Crystal  Symmetry  Case  Functional  Remark  Near-Fermi-level density of states (DOS, window half-width ≈ 0.2 eV) [states/eV per atom]  Spin polarization near the Fermi level [%]
NiFe  P-6m2  (11-20) surface, 7.4 Å film  optB88-vdW  doubtful  1.043  -68.88